[DFT (r2SCAN)] MoRe2C (P3m1): volume per atom = 12.6 A^3/atom
[r2SCAN+rVV10] Ge₉Se₂ (P3̄m1, no. 164): area-weighted mean surface energy from the Wulff construction = 0.41 J/m2, fraction of the Wulff shape covered by the predominant {hkl} family = 69 %, flatness of the crystal's equilibrium form = 4.19, degree of elongation of the equilibrium particle shape = 1, sphericity of the Wulff shape = 0.66, formation energy of a 5 nm nanoparticle = 0.073 eV per atom